Simulation summary

## monoclinic Fe3Pt4Ni2 [C2/m], (100) surface, 11.8 Å thin film
AM05 results
density of states within about 0.2 eV of the Fermi level: 1.060 states/eV per atom
spin polarisation near the Fermi level: -51.35 %
largest spin moment on one atom: 3.155 μB

## rhombohedral RhCoPt2 [R-3m]
DFT (PBEsol) results
elastic constant C12: 196.4 GPa
elastic constant C13: 169.8 GPa
elastic constant C33: 440.2 GPa
elastic constant C44: 105.6 GPa
largest spin moment on one atom: 1.889 μB
Poisson's ratio (Hill average): 0.306

## LiPVO4F [P-1]
HSE12s results
remark: doubtful: differences from other cells or methods may come from unequal k-meshes, smearings or other settings
largest spin moment on one atom: 1.680 μB

## monoclinic Hf2TiSe2Te4 [C2/m]
vdW-DF3-opt2 results
formation energy: -0.9 eV per atom

## Mg2MnCl6, neutral Mg-on-Cl antisite (next to 2 Mg and 1 Mn) in a sheet, 27-atom cell
DFT (PBEsol) results
net spin moment of the cell: 14 μB
largest spin moment on one atom: 4.389 μB

## cubic PtS2 [Fd-3m], (001) surface, 12.5 Å thin film
DFT-LDA results
remark: doubtful: it includes the strain energy of another functional's geometry
surface energy: 1.0 J/m²

## Hf4ZrS10 [P-3m1], V substituting for Hf (site 1 of 2), 1 in 12
r2SCAN+D3(BJ)-ATM results
net spin moment of the cell: 1 μB
largest spin moment on one atom: 1.200 μB

## Ga2TeS, sheet
r2SCAN meta-GGA results
lattice constant a: 3.855 Å
height between the outermost atoms: 4.742 Å

## tetragonal Ti2FeCoSb2 [I-42d]
PBEsol+DMFT results
largest lasting moment of a d shell in the paramagnet: 0.960 μB
largest instantaneous moment of a d shell: 1.863 μB

## tetragonal CaZn2GaAl [I-4m2], (100) surface, 6.1 Å thin film
DFT-LDA results
density of states within about 0.2 eV of the Fermi level: 0.574 states/eV per atom

## orthorhombic V2P [Pnma], Mo-on-vanadium substitution (13-fold site), 1 in every 16 substituted
DFT (PBEsol) results
density of states within about 0.4 eV of the Fermi level: 0.827 states/eV per atom

## tetragonal HfCrPt6 [P4/mmm]
r2SCAN meta-GGA results
density of states within about 0.4 eV of the Fermi level: 0.832 states/eV per atom
spin polarisation near the Fermi level: 41.92 %
largest spin moment on one atom: 3.427 μB

## orthorhombic La3Ga3Al8 [Immm], Pb-on-Ga substitution (12-fold site), 1 in every 9 substituted
vdW-DF-cx results
density of states within about 0.4 eV of the Fermi level: 0.385 states/eV per atom

## ScAlO3, (010) film, about 8 Å thick (on the ordered crystal's own axes), with In for the outermost Sc
SOGGA results
electron affinity: 4.0 eV

## tetragonal HfPd2Ag [P4/mmm], (110) surface, 4.8 Å thin film
DFT (PBEsol) results
surface energy: 1.5 J/m²

## monoclinic Li4Sr3Si2N6 [C2/m], neutral Sr vacancy (16-fold site), 45-atom cell, μi = μi(pure element)
PET-OMat-S (machine-learned potential) results
formation energy: 3.4 eV